formula & symmetry & method & theoretical G0W0+SOC direct band gap [eV] & theoretical difference between the direct and fundamental band gaps (G0W0+SOC) [eV] \\
\hline
Be2HfF8 & No. 118 & G₀W₀@r2SCAN (with r2SCAN's spin-orbit coupling added) & 12.21 & 0.06 \\
Y2(O2)3 & No. 167 & G₀W₀@r2SCAN (with r2SCAN's spin-orbit coupling added) & 6.49 & 0.09 \\